Computed values

Task: estimate the r2SCAN result for the (116) surface of GaBAs2 [I-42d].
Answer: γ_surf 1.01 J/m2

Q: What does r2SCAN give for Nb₄WReB₄ [P4/m, tetragonal]?
A: The atomic volume is 12.1 A^3/atom.

Q: What does r2SCAN give for Y₃N₂H₃ (0001) [R3̄m, rhombohedral]?
A: The γ_surf is 0.83 J/m2.

Task: estimate the r2SCAN result for a neutral In vacancy in ZrPtIn [F-43m].
Answer: total magnetic moment difference (cell with one vacancy minus perfect cell) -4.29 μ_B